r²SCAN gives Sc2CoAl4Ge2 (I4/mmm) (under biaxial strain of -3.6% in the (100) plane, other dimensions fixed) a mean distance to the closest neighbouring atom of 2.469 Å, a shortest bond length from Ge to its first coordination sphere of 2.640 Å and a longest Ge–X distance (X = first-shell neighbor) of 2.801 Å.
r²SCAN gives BaPd2Ga (R-3m) (-1.5% biaxial strain in the (0001) plane) a V/N of 23.3 Å³ per atom.
HSE predicts that Rb2TlCl5 (I4mm) has a density of 3.208 g cm⁻³, a mean distance to the closest neighbouring atom of 2.759 Å, an a-axis length of 7.778 Å, a c-axis length of 9.455 Å and an average Rb-site bond length (10 nearest neighbors) of 3.692 Å.
HSE gives InGa3Al4N8 (P3m1) (external pressure of 3 GPa) a calculated lowest direct bandgap of 2.660 eV and a directional harmonic mean hole mass ⟨1/mh*⟩⁻¹ of 0.820 m_e.